DFT results

Formula	Space group	Case	Theory	Remark	Result
α-quartz SiO2	P3221	C on O's site next to C on Si's site, charge 0, C1 symmetry, local vibrational mode: the 3rd highest of 3, in a phonon gap	r2SCAN	its lab check passed, but had no case like this	harmonic wavenumber 938 cm-1; harmonic wavenumber (¹³C in place of ¹²C at both of the defect's C) 926 cm-1; harmonic wavenumber (¹⁸O in place of ¹⁶O at an O 1.33 Å from the defect's C) 924 cm-1
clean Ru(0001) surface	-	band of the Al-Cl stretch of Cl bonded to Al (one mode per cell) at the reacting site after the step AlCl3 → AlCl2* + Cl*, lateral cell size 1.0 nm²	rev-vdW-DF2	such values missed their lab check in r2SCAN+rVV10; the product may have lower forms	harmonic wavenumber 533 cm-1